Computed values

crystal  symmetry  case  theory  remark  isotropic ²⁹Si hyperfine coupling a [MHz]  axial ²⁹Si hyperfine coupling b (A∥ = a + 2b) [MHz]
silicon-I  -  (Ge(Si)–Cr(i)) defect complex, charge +1, spin 5/2, about C2v symmetry, nucleus: Si with 4 Si at 2.33 to 2.42 Å and 1 Cr at 2.47 Å, 2.47 Å from the atom with the most spin, mean of 2 alike  DD-PBE0 on HSE06 geometries  the isotropic part lacks core polarization  6.77  0.92
β-silicon nitride  -  (V(N)–V(Si)) defect complex, charge +1, spin 1, on the N site with 3 Si at a mean 1.73 Å, about C1 symmetry, nucleus: Si with 4 N at 1.69 to 1.74 Å, 1.69 Å from the atom with the most spin  HSE06  the isotropic part lacks core polarization  12.3  -1.38
4H-SiC  P63mc  Cl on C's site, 4H polytype, charge +2, spin 1/2, on the hexagonal site of C, about Cs symmetry, nucleus: Si with 4 C at 1.88 to 1.90 Å and 1 Si at 2.62 Å, 2.62 Å from the atom with the most spin, mean of 2 alike  PBEsol on HSE06 geometries  the isotropic part lacks core polarization  -27.3  -1.06